C₁₀H₉BrO₂ (space group P1̄)
functional: r²SCAN + SOC
valence-band spin-splitting energy: 0.00 meV
valence-band spin-splitting coefficient α: 0.00 eV Å
energy separation of the spin-split conduction bands: 0.00 meV
conduction-band spin-splitting constant α: 0.00 eV Å

Ag₂AuBr₆ (silver gold bromide) (space group P2₁/c)
functional: r²SCAN+rVV10
ΔHf: -0.28 eV/atom

BiCu₃Ni₄O₁₂ (bismuth copper nickel oxide) (space group Im3̄)
functional: r²SCAN+U
ΔHf: -0.87 eV/atom

HfMoAs (hafnium molybdenum arsenide) (space group P6̄2m)
functional: r²SCAN
shortest Mo–As bond length: 2.51 angstrom
shortest Hf–As bond length: 2.78 angstrom

Ce2Os2Si2C (space group C2/m)
functional: r²SCAN
computed band gap with SOC: 0.00 eV

BaGa(PO₄)₂ (space group C2/m)
functional: r²SCAN
magnetisation μ0M: 0.072 T
Fermi-level spin polarization: -97 %

La2Pd6AuB (space group C2/m)
functional: r²SCAN
shortest Pd–B bond length: 2.06 angstrom
shortest Pd–Au bond length: 2.72 angstrom
shortest La–Pd bond length: 2.98 angstrom

CuAgZn2 (space group P4/mmm)
functional: r²SCAN
L*: 84
color coordinate a*: 16
b* value: 12
C* (CIELAB color): 20

Tl₂CdSiSe₄ (space group I4̄2m)
functional: r²SCAN+rVV10 shifted to the HSE06 gap
n∞: 2.85
high-frequency dielectric constant: 8.11
refractive index at 589 nm: 3.33
long-wavelength refractive-index anisotropy: 0.089
birefringence (λ = 589 nm): 0.070
direct absorption edge (α = 1 μm⁻¹): 2.07 eV

ThSi2-type gadolinium disilicide
functional: r²SCAN
real part ε1 of the complex permittivity for 633 nm light: -8.9
Im(ε) at 633 nm: 17

CsRb2Tl3Cl6 (space group C2/m)
functional: r²SCAN+rVV10
convex hull distance ΔE_hull: 34 meV atom⁻¹
cohesive energy: 3.17 eV/atom
density ρ: 4.52 g/cm^3
formation energy with SOC: -1.679 eV/atom

C₅H₄N₄O (space group P2₁/c)
functional: r²SCAN+rVV10
electron band mass: 4.20 m₀